Formula; Symmetry; Method; Result
SmLi3Sb2; P-3m1, No. 164; r2SCAN; "Sm 5d electron count per atom (filled states) 2.0; Sb 5s electron count per atom (filled states) 1.6; occupied Sb 5s band center relative to the Fermi level -9.36 eV; Sb 5p electron count per atom (filled states) 4.4; occupied Sb 5p band center relative to the Fermi level -2.50 eV"
Co5Ge2; P63cm, No. 185; r2SCAN; "Co 3d electron count per atom (filled states) 7.9; occupied Co 3d band center relative to the Fermi level -2.23 eV; Ge 4s electron count per atom (filled states) 1.4; occupied Ge 4s band center relative to the Fermi level -9.93 eV; Ge 4p electron count per atom (filled states) 3.2; occupied Ge 4p band center relative to the Fermi level -4.52 eV"
IrRu4Y2B4; Fmmm, No. 69; r2SCAN; "Y 4d electron count per atom (filled states) 1.8; occupied Y 4d band center relative to the Fermi level -2.62 eV; Ru 4d electron count per atom (filled states) 7.3; occupied Ru 4d band center relative to the Fermi level -2.70 eV; Ir 5d electron count per atom (filled states) 7.8; occupied Ir 5d band center relative to the Fermi level -3.28 eV"
Ag3Sr4Ge; Pmm2, No. 25; r2SCAN; "Ag 4d electron count per atom (filled states) 9.9; occupied Ag 4d band center relative to the Fermi level -5.02 eV; Ge 4s electron count per atom (filled states) 1.8; occupied Ge 4s band center relative to the Fermi level -7.86 eV; Ge 4p electron count per atom (filled states) 4.0; occupied Ge 4p band center relative to the Fermi level -1.39 eV"
Heusler AlMnIr2; Fm-3m, No. 225; r2SCAN; "Ir 5d electron count per atom (filled states) 8.2; occupied Ir 5d band center relative to the Fermi level -3.40 eV; Mn 3d electron count per atom (filled states) 5.5; occupied Mn 3d band center relative to the Fermi level -3.07 eV; Al 3p electron count per atom (filled states) 2.4; occupied Al 3p band center relative to the Fermi level -4.61 eV"
Cr8MnAg3S16; R3m, No. 160; r2SCAN; "S 3p electron count per atom (filled states) 4.7; occupied S 3p band center relative to the Fermi level -3.14 eV"
PtCo2Sb6; P-31m, No. 162; r2SCAN; "Co 3d electron count per atom (filled states) 8.1; occupied Co 3d band center relative to the Fermi level -1.57 eV; Pt 5d electron count per atom (filled states) 9.0; occupied Pt 5d band center relative to the Fermi level -3.79 eV; Sb 5s electron count per atom (filled states) 1.7; occupied Sb 5s band center relative to the Fermi level -9.21 eV"
La6C2NSe3; C2/m, No. 12; r2SCAN; "La 5d electron count per atom (filled states) 1.7; occupied La 5d band center relative to the Fermi level -2.44 eV; La 4f electron count per atom (filled states) 0.2; occupied La 4f band center relative to the Fermi level -2.05 eV; C 2p electron count per atom (filled states) 3.2; occupied C 2p band center relative to the Fermi level -1.27 eV"
Fe3(SO4)4·2H2O; P21/c, No. 14; r2SCAN+U; "Fe 3d electron count per atom (filled states) 5.8; iron 3d band centre (filled states only, valence band top at zero) -6.22 eV; H 1s electron count per atom (filled states) 0.3; hydrogen 1s band centre (filled states only, valence band top at zero) -8.74 eV; S 3p electron count per atom (filled states) 1.2; sulfur 3p band centre (filled states only, valence band top at zero) -8.12 eV"
SnTlLiBr4; P21/m, No. 11; r2SCAN+rVV10; "Br 4p electron count per atom (filled states) 5.5; bromine 4p band centre (filled states only, valence band top at zero) -1.92 eV"
RuCoNb; P63/mmc, No. 194; r2SCAN; "Nb 4d electron count per atom (filled states) 4.2; occupied Nb 4d band center relative to the Fermi level -2.90 eV; Co 3d electron count per atom (filled states) 7.9; occupied Co 3d band center relative to the Fermi level -1.89 eV; Ru 4d electron count per atom (filled states) 7.3; occupied Ru 4d band center relative to the Fermi level -2.76 eV"
FeBiSr2O5; Cmc21, No. 36; r2SCAN+U; "O 2p electron count per atom (filled states) 5.2; oxygen 2p band centre (filled states only, valence band top at zero) -2.24 eV"
Sr3LaMn4O12; Pmm2; r2SCAN+U; "La 5d electron count per atom (filled states) 1.1; occupied La 5d band center relative to the Fermi level -3.48 eV; La 4f electron count per atom (filled states) 0.2; occupied La 4f band center relative to the Fermi level -2.46 eV; Mn 3d electron count per atom (filled states) 4.8; occupied Mn 3d band center relative to the Fermi level -4.57 eV"
VTiCrSe4; Cm, No. 8; r2SCAN; "Se 4p electron count per atom (filled states) 4.6; selenium 4p band centre (filled states only, valence band top at zero) -3.78 eV"
Sr6SbP2I3; C2/m, No. 12; r2SCAN+rVV10; "Sb 5s electron count per atom (filled states) 1.7; antimony 5s band centre (filled states only, valence band top at zero) -7.40 eV; Sb 5p electron count per atom (filled states) 5.0; antimony 5p band centre (filled states only, valence band top at zero) -0.39 eV; P 3p electron count per atom (filled states) 5.0; phosphorus 3p band centre (filled states only, valence band top at zero) -0.72 eV"
Zn3Cr4Hf2C3; C2/c, No. 15; r2SCAN; "Hf 5d electron count per atom (filled states) 3.1; occupied Hf 5d band center relative to the Fermi level -3.03 eV; Cr 3d electron count per atom (filled states) 5.1; occupied Cr 3d band center relative to the Fermi level -2.36 eV; Zn 3d electron count per atom (filled states) 9.9; occupied Zn 3d band center relative to the Fermi level -7.20 eV"
Y2Pd3Ge4; Cmce; r2SCAN; "Ge 4p electron count per atom (filled states) 2.8; occupied Ge 4p band center relative to the Fermi level -3.31 eV"
PbTl2Ca3; Cmmm, No. 65; r2SCAN; "Tl 6s electron count per atom (filled states) 1.7; occupied Tl 6s band center relative to the Fermi level -6.65 eV; Tl 6p electron count per atom (filled states) 2.6; occupied Tl 6p band center relative to the Fermi level -1.56 eV; Pb 6s electron count per atom (filled states) 1.8; occupied Pb 6s band center relative to the Fermi level -8.58 eV"
La3RuSb; Pnma; r2SCAN+rVV10; "Sb 5s electron count per atom (filled states) 1.5; occupied Sb 5s band center relative to the Fermi level -9.30 eV; Sb 5p electron count per atom (filled states) 3.7; occupied Sb 5p band center relative to the Fermi level -2.55 eV"
HfTa5Mn6; Cmmm; r2SCAN; "Hf 5d electron count per atom (filled states) 3.2; occupied Hf 5d band center relative to the Fermi level -2.30 eV; Ta 5d electron count per atom (filled states) 4.0; occupied Ta 5d band center relative to the Fermi level -2.51 eV; Mn 3d electron count per atom (filled states) 6.0; occupied Mn 3d band center relative to the Fermi level -1.54 eV"
ZnNiCoMn; F-43m, No. 216; r2SCAN; "Zn 3d electron count per atom (filled states) 9.9; occupied Zn 3d band center relative to the Fermi level -7.02 eV"
Al3Ni2Eu2; C2/m, No. 12; r2SCAN; "Al 3p electron count per atom (filled states) 2.2; occupied Al 3p band center relative to the Fermi level -2.82 eV"
C8H9NO2; P21/c; r2SCAN+rVV10; "C 2p electron count per atom (filled states) 2.8; carbon 2p band centre (filled states only, valence band top at zero) -5.13 eV; H 1s electron count per atom (filled states) 0.6; hydrogen 1s band centre (filled states only, valence band top at zero) -6.07 eV; O 2p electron count per atom (filled states) 4.6; oxygen 2p band centre (filled states only, valence band top at zero) -5.31 eV"
V2CeSrO8; I-4m2, No. 119; r2SCAN; "Ce 5d electron count per atom (filled states) 1.3; cerium 5d band centre (filled states only, valence band top at zero) -2.70 eV; Ce 4f electron count per atom (filled states) 0.8; cerium 4f band centre (filled states only, valence band top at zero) -1.32 eV; V 3d electron count per atom (filled states) 2.9; vanadium 3d band centre (filled states only, valence band top at zero) -2.82 eV"